Calculated properties

Sc3Mn2Co7 (R-3m)
functional: r2SCAN
avg. Bader vol. (Sc): 10.9 Å3
avg. Bader vol. (Mn): 13.5 Å3
avg. Bader vol. (Co): 15.1 Å3

LaNiSn3 (Pmn21)
functional: r2SCAN
DOS at EF with SOC: 0.30 per eV per atom

Tl2PbZrS4 (C2/c)
functional: r2SCAN+rVV10
avg. Bader vol. (Tl): 28.8 Å3
avg. Bader vol. (Pb): 23.8 Å3
avg. Bader vol. (Zr): 12.8 Å3
avg. Bader vol. (S): 27.2 Å3

Sc3MgZr4 (P-1)
functional: r2SCAN
principal component of the electric field gradient at the magnesium site: 0.91 ×10²¹ V/m²
EFG asymmetry parameter η at the Mg site: 0.72
modulus of the magnesium nuclear quadrupole coupling e²Qq/h: 4.37 MHz
highest nuclear quadrupole resonance frequency of magnesium: 1.21 MHz